Simulation summary

compound  system  functional  remark  quadrupole coupling C_Q of ⁷¹Ga [MHz]  field-gradient asymmetry η
a-Ga-Zn-O (cation ratio Ga:Zn = 1:1)  Ga atom (with a share of the trapped electrons; neighbours O at 1.87, 1.90 and 1.92 Å; nearest metal Zn at 2.32 Å; 4.51 Å from the defect) at interstitial H (charge -1; as a hydroxyl; nearest metals Zn at 2.3 Å, Zn at 2.4 Å, Ga at 2.6 Å, Zn at 2.9 Å and Ga at 2.9 Å)  DFT (r2SCAN)  such values missed their lab check; a learned potential made the glass; metals trap two of the electrons; includes a lasting rearrangement of the glass  -25.5  0.49